compound	symmetry	system	method	remark	result	expt.
Pb₁₅PtZr₄Ti₁₂O₄₈	Cm	-	r2SCANh	-	net spin moment 0.0 μ_B/atom	-
LiZn₃InS₅	I-4	P_{S}	r2SCAN+rVV10, against HSE06's band edges	-	depth of the impurity acceptor level above the top of the valence band 1.11 eV; depth ΔE of the deepest defect level from the closer of Ec and Ev 1.11 eV	-
AlSb	-	-	HSEsol	-	calculated energy band gap 1.7 eV	band gap = 1.58 eV (zincblende, 300 K)
GdAg14Cd6InSn6Te14Se14	C2	-	HSE06	-	calculated energy band gap 0.7 eV	-
Al₅Si₁₈C₂₀PN₄	Pm	-	HSE06	-	calculated energy band gap 2.6 eV	-
La2Ce2O7	Fd-3m	-	r2SCAN, of the electrons alone, at long wavelengths	-	refractive index 2.234; birefringence magnitude 0.000	-
LiSiB₆	Cmce	gap: HSE06, wavelength: 589, thickness: 500	r2SCAN with independent particles and HSE06's gap, at 589 nm	-	refractive index n at 589 nm (below the direct band gap) 2.95; refractive-index anisotropy Δn at 589 nm (when below the direct energy gap) 0.056	-
Ti₂FeAl₃	R-3m	(11-23) surface	r²SCAN	-	work function 4.2 eV	-
Sr3N2H4	R-3m	-	HSE06	-	calculated direct gap Eg^dir 3.38 eV; calculated Eg (with SOC) 3.16 eV	-
KSnP	P6₃mc	(10-12) surface	r²SCAN	may be polar	specific surface energy 0.5 J/m²	-
Ta₁₀S₂₁	Pmma	-	r2SCAN+rVV10	-	mean surface energy of the equilibrium morphology 0.64 J/m²; area fraction of the dominant facet family in the Wulff shape 40 %; flatness of the Wulff polyhedron 1.32; elongation of the equilibrium crystal shape 1.26; sphericity of the Wulff shape 0.84; formation energy of a 5-nanometer particle -1.039 eV/atom	-
Rh₂As	Fm-3m	-	r²SCAN	-	E_form -0.5 eV/atom	-